[r2SCAN+rVV10] (10-14) surface of NiCl2 with one extra NiCl2 unit, reaction Ni(CH3)2* → Ni(CH3)2(g) at the added Ni atom (originally bonded to 4 Cl), simulation cell with a 1.44 nm² cross-section parallel to the surface (remark: not checked against measurements; another spin state is close in energy): desorption energy of the etching product = 1.95 eV
[rev-vdW-DF2//r2SCAN+rVV10] F-covered amorphous HfO2 (6.7 F atoms/nm²), reaction Hf(Me2amd)2* + 2 F* → Hf vacancy + HfF2(Me2amd)2(g) (Me2amd = N,N'-dimethylacetamidinate) at a top Hf atom (originally bonded to 5 F and 1 O), simulation cell with a 1.19 nm² cross-section parallel to the surface (remark: not checked against measurements; a state may be metastable; crowded by its periodic images; one patch of a glass that a learned potential made; the surface is metastable, as it has a lower form): desorption energy of the etching product = 3.76 eV
[HSE06-D3(BJ)//r2SCAN+rVV10] amorphous AlF3, reaction AlI* + 2 F* → Al vacancy + AlF2I(g) at a top Al atom (originally bonded to 5 F), 1.39 nm² cell (remark: not checked against measurements; one site of one small amorphous model): desorption energy of the etching product = 3.82 eV
[r2SCAN+rVV10] fluorinated α-Al2O3(0001) with 15.3 F/nm², reaction Al(Me2amd)2* + F* → Al vacancy + AlF(Me2amd)2(g) (Me2amd = N,N'-dimethylacetamidinate) at a top Al atom (originally bonded to 3 O and 3 F), simulation cell with a 1.37 nm² cross-section parallel to the surface (remark: not checked against measurements): desorption energy of the etching product = 2.24 eV
[HSE06-D3(BJ)//r2SCAN+rVV10] HfF4(100), reaction Hf(hfac)4* → Hf vacancy + Hf(hfac)4(g) at a top Hf atom (originally bonded to 6 F), 1.52 nm² cell (remark: not checked against measurements; a state may be metastable; crowded by its periodic images): desorption energy of the etching product = 1.00 eV
[RPBE//r2SCAN+rVV10] Cu(111) with an adatom, reaction Cu(Me2amd)2* → Cu(Me2amd)2(g) (Me2amd = N,N'-dimethylacetamidinate) at the added Cu atom (originally bonded to 3 Cu), simulation cell with a 1.37 nm² cross-section parallel to the surface (remark: not checked against measurements): desorption energy of the etching product = 0.54 eV
[RPBE//r2SCAN+rVV10] HfF4 in the amorphous phase, reaction Hf(PMe3)2* + 4 F* → Hf vacancy + HfF4(PMe3)2(g) at a top Hf atom (originally bonded to 6 F), simulation cell with a 1.39 nm² cross-section parallel to the surface (remark: not checked against measurements; a state may be metastable; one site of one small amorphous model): desorption energy of the etching product = -0.24 eV
[ωB97M-V//r2SCAN+rVV10] (10-10) LaCl3, reaction LaI* + 2 Cl* → La vacancy + LaCl2I(g) at a top La atom (originally bonded to 8 Cl), simulation cell with a 1.96 nm² cross-section parallel to the surface (remark: not checked against measurements): desorption energy of the etching product = 5.52 eV
[HSE06-D3(BJ)//r2SCAN+rVV10] 5-fold site on the GaF3(01-12) surface, reaction Ga(OCH3)2* + F* → Ga vacancy + GaF(OCH3)2(g) at a top Ga atom (originally bonded to 5 F), simulation cell with a 2.01 nm² cross-section parallel to the surface (remark: not checked against measurements; a state may be metastable): desorption energy of the etching product = 4.66 eV
[HSE06-D3(BJ)//r2SCAN+rVV10] (01-12) InF3, reaction In(CH3)2* + F* → In vacancy + InF(CH3)2(g) at a top In atom (originally bonded to 6 F), simulation cell with a 1.17 nm² cross-section parallel to the surface (remark: not checked against measurements; a state may be metastable): desorption energy of the etching product = 2.71 eV
[HSE06-D3(BJ)//r2SCAN+rVV10] (010) YF3, reaction Y(hfac)3* → Y vacancy + Y(hfac)3(g) at a top Y atom (originally bonded to 8 F), simulation cell with a 1.66 nm² cross-section parallel to the surface (remark: not checked against measurements; a state may be metastable; crowded by its periodic images): desorption energy of the etching product = 2.87 eV
[rev-vdW-DF2//r2SCAN+rVV10] CuI(110), reaction Cu(CO)* + I* → Cu vacancy + CuI(CO)(g) at a top Cu atom (originally bonded to 3 I), 1.52 nm² cell (remark: not checked against measurements; includes a rearrangement of the surface; the vacancy's form may be peculiar to r2SCAN+rVV10): desorption energy of the etching product = 2.13 eV
[r2SCAN+rVV10] fluorine-terminated m-ZrO2(-111) with a F surface density of 18.0 nm⁻², reaction ZrCl2* + 2 F* → Zr vacancy + ZrF2Cl2(g) at a top Zr atom (originally bonded to already come out onto the surface, 6.4 Å from its site, and has 6 F), on a reconstructed surface, cell area 1.33 nm² (remark: not checked against measurements; the surface has many rebuilt forms, and lower ones may exist; the surface is metastable, as it has a lower form): desorption energy of the etching product = 2.45 eV
[HSE06-D3(BJ)//r2SCAN+rVV10] fluorinated β-Ga2O3 (010) surface with an F coverage of 11.6 nm⁻², reaction Ga(DME)* + 3 F* → Ga vacancy + GaF3(DME)(g) (DME = 1,2-dimethoxyethane) at a top Ga atom (originally bonded to 3 F and 2 O), simulation cell with a 1.37 nm² cross-section parallel to the surface (remark: not checked against measurements; the surface is metastable, as it has a lower form): desorption energy of the etching product = 4.87 eV
[rev-vdW-DF2//r2SCAN+rVV10] (10-14) CoCl2, reaction Co(DME)* + 2 Cl* → Co vacancy + CoCl2(DME)(g) (DME = 1,2-dimethoxyethane) at a top Co atom (originally bonded to 5 Cl), simulation cell with a 1.49 nm² cross-section parallel to the surface (remark: not checked against measurements): desorption energy of the etching product = 1.74 eV
[HSE06-D3(BJ)//r2SCAN+rVV10] MgCl2(10-14), reaction Mg(PEt3)2* + 2 Cl* → Mg vacancy + MgCl2(PEt3)2(g) at a top Mg atom (originally bonded to 5 Cl), 1.56 nm² cell (remark: not checked against measurements; a state may be metastable): desorption energy of the etching product = 2.57 eV
[r2SCAN+rVV10] Ir(111) with an adatom, reaction IrCl2(CO)2* → IrCl2(CO)2(g) at the added Ir atom (originally bonded to 3 Ir), simulation cell with a 1.59 nm² cross-section parallel to the surface (remark: not checked against measurements; a state may be metastable; a structure isn't fully relaxed): desorption energy of the etching product = 4.54 eV
[RPBE//r2SCAN+rVV10] fluorinated wurtzite ZnO(10-10) with 11.9 F/nm², reaction Zn(OiPr)* + F* → Zn vacancy + ZnF(OiPr)(g) at a top Zn atom (originally bonded to 4 F and 1 O), simulation cell with a 1.34 nm² cross-section parallel to the surface (remark: not checked against measurements; the surface is metastable, as it has a lower form): desorption energy of the etching product = 1.44 eV
[r2SCAN+rVV10] 5-fold site on the ScF3(100) surface, reaction ScBr* + 2 F* → Sc vacancy + ScF2Br(g) at a top Sc atom (originally bonded to 5 F), simulation cell with a 1.62 nm² cross-section parallel to the surface (remark: not checked against measurements; the vacancy's form may be peculiar to r2SCAN+rVV10): desorption energy of the etching product = 5.51 eV
[RPBE//r2SCAN+rVV10] (110) ZnF2, reaction Zn(CH3)2* → Zn vacancy + Zn(CH3)2(g) at a top Zn atom (originally bonded to 5 F), simulation cell with a 1.65 nm² cross-section parallel to the surface (remark: not checked against measurements; a state may be metastable): desorption energy of the etching product = -0.48 eV
[ωB97M-V//r2SCAN+rVV10] β-ZrF4(100) slab with one ZrF4 unit added, reaction Zr(OCH3)* + 3 F* → ZrF3(OCH3)(g) at the added Zr atom (originally bonded to 6 F), simulation cell with a 1.54 nm² cross-section parallel to the surface (remark: not checked against measurements; a state may be metastable): desorption energy of the etching product = 2.37 eV
[r2SCAN+rVV10] rutile-structured SnO2(110) after surface fluorination to 9.3 F/nm², reaction SnH3* + F* → Sn vacancy + SnH3F(g) at a top Sn atom (originally bonded to 5 O and 1 F), simulation cell with a 1.29 nm² cross-section parallel to the surface (remark: not checked against measurements; a state may be metastable; sensitive to the slab's thickness): desorption energy of the etching product = 1.73 eV